First-principles data

r2SCAN meta-GGA predicts that heavily doped GaP (F-43m) with 3.12% substitution of P by O ([O] = 7.7×10²⁰ cm⁻³) (neutral dopants in a periodic supercell, undoped r2SCAN lattice parameters, without SOC) (remark: not checked against measurements) has a calculated average position of the impurity-derived gap band with respect to the valence band top of 1.28 eV, a calculated in-gap impurity band minimum (energy above the VBM) of 0.79 eV, a calculated upper edge of the dopant-induced band in the gap with respect to the valence-band maximum of 1.41 eV, a proportion of in-gap impurity band states occupied by electrons of 50 %, a fraction of the in-gap impurity band localized on O of 8 % and an in-gap IB weight on the NN atoms of O of 37 %.
TASK on r²SCAN geometries predicts that SiGe (F-43m) with S on 1.56% of the Ge sites (3.7×10²⁰ cm⁻³) (ordered alloy, periodic array of neutral dopants, at the undoped r2SCAN lattice, site symmetry -43m, no spin-orbit coupling) (remark: not checked against measurements; another form is close in energy, and other methods may prefer it; its carriers are neither clearly free nor bound) has a calculated average position of the impurity-derived gap band with respect to the valence band top of 0.93 eV, a calculated in-gap impurity band minimum (energy above the VBM) of 0.57 eV, a calculated upper edge of the dopant-induced band in the gap with respect to the valence-band maximum of 1.05 eV, a proportion of in-gap impurity band states occupied by electrons of 97 %, a fraction of the in-gap impurity band localized on S of 15 % and an in-gap IB weight on the NN atoms of S of 35 %.
r2SCAN meta-GGA gives β-Ga2O3 (C2/m) with La on 1.67% of the Ga sites (6.3×10²⁰ cm⁻³) (periodic array of neutral dopants, site beside 6 O, at the undoped r2SCAN lattice, no spin-orbit coupling) (remark: not checked against measurements) a calculated average position of the impurity-derived gap band with respect to the valence band top of 0.07 eV, a calculated in-gap impurity band minimum (energy above the VBM) of 0.06 eV, a calculated upper edge of the dopant-induced band in the gap with respect to the valence-band maximum of 0.10 eV, a proportion of in-gap impurity band states occupied by electrons of 100 %, a fraction of the in-gap impurity band localized on La of 6 % and an in-gap IB weight on the NN atoms of La of 44 %.
HSE06 on r²SCAN geometries predicts that α-phase Ga2O3 (space group R-3c) with 3.12% of the Ga atoms replaced by Sb (1.3×10²¹ cm⁻³) (neutral dopants in a periodic supercell, undoped r2SCAN lattice parameters, without SOC) (remark: not checked against measurements) has a calculated average position of the impurity-derived gap band with respect to the valence band top of 2.89 eV, a calculated in-gap impurity band minimum (energy above the VBM) of 2.68 eV, a calculated upper edge of the dopant-induced band in the gap with respect to the valence-band maximum of 2.95 eV, a proportion of in-gap impurity band states occupied by electrons of 100 %, a fraction of the in-gap impurity band localized on Sb of 36 % and an in-gap IB weight on the NN atoms of Sb of 52 %.
r2SCAN meta-GGA gives 0.781 at.% Se-substituted Si (Fd-3m, impurity density 3.9×10²⁰ cm⁻³) (neutral dopants in a periodic supercell, undoped r2SCAN lattice parameters, without SOC) (remark: not checked against measurements; its carriers are neither clearly free nor bound) a calculated average position of the impurity-derived gap band with respect to the valence band top of 0.71 eV, a calculated in-gap impurity band minimum (energy above the VBM) of 0.39 eV, a calculated upper edge of the dopant-induced band in the gap with respect to the valence-band maximum of 0.82 eV, a proportion of in-gap impurity band states occupied by electrons of 93 %, a fraction of the in-gap impurity band localized on Se of 12 % and an in-gap IB weight on the NN atoms of Se of 33 %.
TASK on r²SCAN geometries gives heavily doped SiGe (F-43m) with 3.12% substitution of Si by Se ([Se] = 7.3×10²⁰ cm⁻³) (neutral dopants periodically arranged in the ordered alloy, cell fixed to the undoped r2SCAN one, site point group -43m, spin-orbit interaction omitted) (remark: not checked against measurements; its carriers are neither clearly free nor bound) a calculated average position of the impurity-derived gap band with respect to the valence band top of 0.95 eV, a calculated in-gap impurity band minimum (energy above the VBM) of 0.47 eV, a calculated upper edge of the dopant-induced band in the gap with respect to the valence-band maximum of 1.13 eV, a proportion of in-gap impurity band states occupied by electrons of 97 %, a fraction of the in-gap impurity band localized on Se of 12 % and an in-gap IB weight on the NN atoms of Se of 45 %.
HSE06 on r²SCAN+rVV10 geometries gives 2H-WSe2:Ru (P63/mmc, [Ru] = 6.7×10²⁰ cm⁻³, 4.17% of W sites) (bulk vdW solid, neutral dopant array, undoped-host lattice parameters from r2SCAN+rVV10, site point group mm2, SOC off) (remark: not checked against measurements; another form is close in energy, and other methods may prefer it) a calculated average position of the impurity-derived gap band with respect to the valence band top of 0.46 eV, a calculated in-gap impurity band minimum (energy above the VBM) of 0.38 eV, a calculated upper edge of the dopant-induced band in the gap with respect to the valence-band maximum of 0.52 eV, a proportion of in-gap impurity band states occupied by electrons of 100 %, a fraction of the in-gap impurity band localized on Ru of 14 % and an in-gap IB weight on the NN atoms of Ru of 12 %.